Computed values

crystal	symmetry	case	functional	surface energy γ [J m⁻²]
ScNi2Al	Fm-3m	(110) surface, 4.2 Å film	r²SCAN+rVV10	1.7